Computed values

* BN in F-43m, C on N's site next to O on N's site, charge +1, spin 1/2, about C1 symmetry, nucleus: B with 3 N at 1.56 to 1.59 Å and 1 C at 1.57 Å, 1.57 Å from the atom with the most spin: HSE06 hybrid DFT (remark: in a test radical the isotropic part was over 25% off the all-electron value) principal ¹¹B hyperfine value (smallest in size) -6.65 MHz, principal ¹¹B hyperfine value (middle in size) -12.6 MHz, principal ¹¹B hyperfine value (largest in size) -13.7 MHz, core-polarization part of the isotropic ¹¹B hyperfine coupling 0.34 MHz
* Si2N2O in Cmc21, B on Si's site next to F on O's site, charge -1, spin 1/2, about C1 symmetry, nucleus: B with 3 N at 1.47 to 1.49 Å, part of the defect, 3.5 Å from the atom with the most spin: HSE06 hybrid DFT (remark: this charge is never the stable one; in a test radical the isotropic part was over 25% off the all-electron value) principal ¹¹B hyperfine value (smallest in size) 1.36 MHz, principal ¹¹B hyperfine value (middle in size) -1.44 MHz, principal ¹¹B hyperfine value (largest in size) -1.61 MHz, core-polarization part of the isotropic ¹¹B hyperfine coupling -0.09 MHz